{"compound": "α-quartz SiO2", "space_group": "P3221", "system": "carbon-for-oxygen substitution adjacent to a phosphorus-for-silicon substitution, in its lowest form at each charge", "method": "HSE06", "remark": "the supercell may bias an open shell's anisotropy; not checked against measurements", "ε(+1/0) − E_VBM at ΔV/V = -1.5% (hydrostatic) [eV]": 3.238, "ε(+1/0) − E_VBM at ΔV/V = +1.5% (hydrostatic) [eV]": 3.234, "CTL (+1/0) referenced to the valence band edge, -2% in-plane biaxial strain on (001) [eV]": 3.258, "CTL (+1/0) referenced to the valence band edge, +2% in-plane biaxial strain on (001) [eV]": 3.203, "thermodynamic transition level (+1/0) relative to the valence band maximum, uniaxial stress along [100] giving -1% strain, energetically preferred orientation [eV]": 3.237, "thermodynamic transition level (+1/0) relative to the valence band maximum, uniaxial stress along [100] giving +1% strain, energetically preferred orientation [eV]": 3.224}